First-principles data

compound	case	method	remark	lg of the uptake rate on TiSi2(001) relative to that on SiO2, at 150 °C	lg of the uptake rate on TiSi2(001) relative to that on SiO2, at 250 °C
bare (001)-oriented C54 TiSi2 compared to amorphous SiO2 having 4.1 OH sites per square nanometer	initial uptake of HfCl4 after the inhibitor (dimethylamino)trimethylsilane (100 Pa; a full layer wherever it stays), p_precursor = 10 Pa	transition-state theory on optB88-vdW//r2SCAN+rVV10 (no better than guessing on published processes)	r2SCAN+rVV10 missed its lab check on sticking probabilities; first steps on ideal surfaces, not a film's selectivity; one patch of a glass that a learned potential made; the slab has a lower form; this approach missed its lab check on selectivity; uptake on SiO2 may be too high; uptake on TiSi2(001) is rough	12.7	11.1